Cu2O (space group Pn-3m), interstitial H, net spin 1 μB at charge 0 and 0 μB at charge -1, in a metastable form at charge 0 | r2SCAN meta-GGA (remark: one vibration describes it poorly; the carrier changes its orbital on the way; from an extrapolated curve; such barriers missed their lab check, and real ones can be far lower) | classical e⁻ capture barrier (CCD curve crossing, q$_{initial}$ = 0): 0.86 eV